Simulation summary

According to r²SCAN, NdPdP [P6$_{3}$/mmc, No. 194] has an average atomic basin volume of neodymium from Bader analysis of 18.9 Å3, an average atomic basin volume of palladium from Bader analysis of 20.3 Å3 and an average atomic basin volume of phosphorus from Bader analysis of 21.5 Å3.
According to r²SCAN+U+rVV10, CsYVCl$_{6}$ [P312, No. 149] has an average atomic basin volume of cesium from Bader analysis of 38.7 Å3, an average atomic basin volume of yttrium from Bader analysis of 13.9 Å3, an average atomic basin volume of vanadium from Bader analysis of 11.4 Å3 and an average atomic basin volume of chlorine from Bader analysis of 33.0 Å3.